With HISS, we obtain for the La(Al)-V(O) complex in sapphire (Al2O3) (μ_tot(q = +2) = 0 μB, μ_tot(q = +1) = 1 μB, q = +2 in a metastable atomic configuration) (remark: such values missed their lab check) an E_em^vert (e⁻ capture, initial q = +2) of 3.40 eV, a vertical electron photoionization energy of the defect in charge state +1 of 6.44 eV, an E_em for hole capture at q = +1 (vertical, if radiative) of 3.00 eV and an E_abs for hole photoemission to the valence band from q = +2 (vertical) of 6.05 eV.